Calculated properties

Task: estimate the r2SCAN result for the (010) surface of indium gallium nitride In3GaN4 (Cm, monoclinic) (7.0 Å film) (remark: doubtful: it includes the strain energy of another functional's geometry).
Answer: surface energy σ 1.44 J/m²

Task: estimate the PBE result for the (11-20) surface of PtHg2GaPb2 (R-3m) (7.1 Å film) (remark: doubtful).
Answer: average DOS within approximately ±0.2 eV of the Fermi level 0.392 states/eV per atom